## Cd$_2$Zn$_4$S$_2$TeSe$_3$ (space group Cm), -2% [001] uniaxial strain
r2SCAN results
hole effective mass m$_h$* harmonically averaged over directions: 0.342 m₀
E$_{strain}$: 2.053 meV/atom
uniaxial stress (+ tensile, − compressive): -1.313 GPa

## Pt$_4$CuAl$_5$ (space group P4/mmm)
MACE-MPA-0 (machine-learned potential) results
heat of formation: -0.8 eV per atom

## ScHfPd$_4$Si$_2$ (space group Amm2)
PBEsol results
bulk modulus K: 175 GPa

## TaTi$_3$C$_2$Ge$_2$ (space group Pmm2)
r²SCAN-L results
remark: doubtful: the average over energy may be far from the value at the Fermi level itself, and can even change the other way
electronic DOS in a window of about ±0.2 eV centered on the Fermi energy: 0.555 states/eV per atom

## Ca$_2$RhZnO$_6$ (space group C2/m)
PBEsol results
electronic DOS in a window of about ±0.2 eV centered on the Fermi energy: 0.414 states/eV per atom
spin polarization near E$_F$: -10.72 %
largest on-site spin moment: 1.209 μB

## tetragonal CrLuRh₆ (space group No. 123)
r2SCAN results
mass per unit volume: 12.16 g/cc
average nearest-neighbor distance ⟨d$_{NN}$⟩: 2.639 Å
lattice constant a: 3.851 Å
lattice constant c: 7.773 Å
mean bond length between the Lu site and its 12 nearest neighbours: 2.818 Å

## LiBa$_2$RuO$_6$ (space group I4/mmm), at the lattice parameters of LiSr$_2$RuO$_6$
WC results
electronic DOS in a window of about ±0.2 eV centered on the Fermi energy: 0.483 states/eV per atom

## Cd$_5$OTe$_4$ (space group I$\bar{4}$m2), under 1.5 GPa
r2SCAN results
volume: 29 Å3/atom